First-principles data

## HfMgO12Sc6 (C2, monoclinic), ε_biax = -1.5% in the (001) plane, all other strains zero
SevenNet-l3i5 (machine-learned potential) results
strain-induced change in total energy: -10.84 meV atom⁻¹
mean in-plane normal stress in the tension-positive convention: 0.308 GPa

## AuPd (R-3m, rhombohedral), under biaxial strain of +1% in the (0001) plane
EAM (force field) results
strain-induced change in total energy: 2.053 meV atom⁻¹
mean in-plane normal stress in the tension-positive convention: 2.031 GPa

## PtSi2Zr (Pmc21, orthorhombic), -1% [010] uniaxial strain
PET-OMAD-S (machine-learned potential) results
strain-induced change in total energy: 0.959 meV atom⁻¹
uniaxial stress σ (positive in tension): -1.872 GPa

## ordered ZnS0.4Se0.4Te0.2 (I-4m2, tetragonal), +1% [001] uniaxial strain
PBEsol results
strain-induced change in total energy: 0.296 meV atom⁻¹
uniaxial stress σ (positive in tension): 0.511 GPa

## GeS (germanium monosulfide) (R3m, rhombohedral), +1% [0001] uniaxial strain
MACE-MPA-0 (machine-learned potential) results
strain-induced change in total energy: 0.134 meV atom⁻¹
uniaxial stress σ (positive in tension): 0.199 GPa

## RhO2 (rhodium dioxide), free-standing 2D crystal, isotropic in-plane strain of -1%
PET-OMat-S (machine-learned potential) results
strain-induced change in total energy: 2.423 meV atom⁻¹
average in-plane stress σ2D (+ tensile, − compressive): -1.396 N/m

## ordered Hf0.5Zr0.5O2 (P-4m2, tetragonal), +1% [100] uniaxial strain
PET-OMAD-S (machine-learned potential) results
strain-induced change in total energy: 0.813 meV atom⁻¹
uniaxial stress σ (positive in tension): 2.389 GPa

## C2SiTa (P3m1, trigonal), under biaxial strain of +0.5% in the (0001) plane
PBE results
strain-induced change in total energy: 0.579 meV atom⁻¹
mean in-plane normal stress in the tension-positive convention: 1.985 GPa

## pyrite-type palladium diselenide, under biaxial strain of -0.75% in the (110) plane
PET-OMAD-S (machine-learned potential) results
strain-induced change in total energy: 0.566 meV atom⁻¹
mean in-plane normal stress in the tension-positive convention: -0.629 GPa

## ordered HgSe0.25Te0.75 (P-43m, cubic), -1.2% [111] uniaxial strain
Stillinger-Weber (force field) results
strain-induced change in total energy: 0.713 meV atom⁻¹
uniaxial stress σ (positive in tension): -0.598 GPa

## EuNi2As2 (I4/mmm), -0.8% biaxial strain in the (001) plane
SevenNet-l3i5 (machine-learned potential) results
strain-induced change in total energy: 0.636 meV atom⁻¹
mean in-plane normal stress in the tension-positive convention: -0.725 GPa

## HfTiN (Cmmm), -2% uniaxial strain along [010]
PET-OMAD-S (machine-learned potential) results
strain-induced change in total energy: 5.786 meV atom⁻¹
uniaxial stress σ (positive in tension): -6.838 GPa